Calculated properties

formula  system  theory  remark  overall permeation barrier along the optimal minimum-energy path (MEP) through the glass, referenced to the isolated gas species [eV]  energy barrier for diffusion along the easiest path through the glass (highest point minus lowest-energy site) [eV]
SiO2 (amorphous)  one Ar atom, at the migration bottleneck of one glass model, inside a ring with 9 Si and 9 O members, centred 2.18 Å from the nearest atom before gas insertion, tightest contact 2.61 Å from guest Ar to host O  rev-vdW-DF2 on r²SCAN+rVV10 geometries  not checked against measurements; a learned potential made the glass  1.31  1.59
methyl-terminated OSG (SiCOH) with Me/Si ≈ 0.67 (Si27C18O45H54 cell)  one CH4 molecule, at the migration bottleneck of one glass model, centred 1.69 Å from the nearest atom before gas insertion, tightest contact 2.03 Å from guest H to host H  r²SCAN on r²SCAN+rVV10 geometries  not checked against measurements; the glass is a bond-switching model  0.85  0.84